Mn₅WTi₄ (P4/mmm, No. 123) by rev-vdW-DF2+SOC => calculated E_gap 0.00 eV
VMnSe₃ (P2₁/m, No. 11), +1.5% biaxial strain in the (001) plane by HSE12s => calculated E_gap 0.00 eV
Li14Mn2O9 (P-3), +2% biaxial strain in the (0001) plane by AM05 => calculated E_gap 1.80 eV
Si (Ia-3), +3.6% uniaxial strain along [001], other dimensions held by PBEsol => calculated E_gap 0.00 eV [experiment: unstrained Si (BC8, Ia-3): band gap = 0.03 eV (direct)]